According to rev-vdW-DF2, the CH3CH(CH3)OH* → CH3CH(CH3)O* + H* step on an Ru(0001) slab with 1.9 chd per nm² already adsorbed (1.59 nm² cell, chd: 1,3-cyclohexadiene) has a length of the breaking O-H bond in the transition state of 1.42 Å, a ν_imag of the transition state (magnitude, slab frozen) of 952 cm^-1, a q_Bader(ads) at the TS of -0.41 e and a zero-point energy correction to the forward activation energy of -0.23 eV.
According to HSE, Cd replacing Ga (Cd_{Ga}) in alpha-GaN (charge 0, spin 1/2, about Cs symmetry, nucleus: Cd with 4 N at 2.14 to 2.26 Å, part of the defect, 2.26 Å from the atom with the most spin) has a N↑ − N↓ in the atom's Voronoi cell of 0.041 electrons, a l = 0 projected spin population in the atom's PAW sphere of -0.016 electrons, a p contribution to the site's PAW-sphere spin magnetisation of 0.023 electrons, a d-projected spin magnetization within the atom's PAW sphere of 0.041 electrons and a f-electron spin density integrated over the atomic PAW sphere of 0.003 electrons.